Crystal, Symmetry, Theory, Remark, Mean distance d_avg of the 5 nearest atoms from the Zr site [Å]
ordered Zr0.5Ti0.5O2, Pmc21, r2SCAN, doubtful: two programs disagree under PBEsol, 2.029